C at the Σ27 (115)[1-10] symmetric tilt grain boundary in fcc Cu (1.0 solute atoms per nm²) was studied in RPBE (remark: the same calculation in r2SCAN missed its lab check; may depend on the cell's size), where its segregation energy at the most favorable segregation site, referenced to the lowest-energy bulk Cu site (negative means segregation is favorable) equals -0.39 eV.